Rb3TcO4 (space group I-42m), +1% uniaxial strain along [100] by WC (remark: doubtful) -> mh* (harmonic average over directions) 5.958 m_e
PbSrPBr (space group R3m), +0.5% uniaxial strain along [1-100] by mBEEF -> mh* (harmonic average over directions) 0.964 m_e